crystal  case  functional  remark  theoretical mean in-gap impurity-band position ⟨E<sub>IB</sub>⟩ − E<sub>VBM</sub> (minority spin) [eV]  theoretical lower edge of the minority-spin impurity band in the gap relative to the VBM [eV]  theoretical top of the minority-spin in-gap impurity band relative to the VBM [eV]  in-gap impurity band (IB) occupancy for minority spin [%]  dopant (Si) contribution to the spin-minority defect band in the gap [%]  weight on the first coordination shell of Si of the minority-spin impurity band (IB) within the bandgap [%]
heavily doped AlP (F-43m) with 3.12% substitution of P by Si ([Si] = 7.6×10²⁰ cm⁻³)  ordered neutral dopants, r2SCAN lattice parameters of the pristine host, site symmetry -43m, spin-orbit coupling neglected  HSE06 on r2SCAN geometries  not checked against measurements; another form is close in energy, and other methods may prefer it; its carriers are neither clearly free nor bound; the valence band edge is ill-defined  0.38  0.20  0.46  50  22  16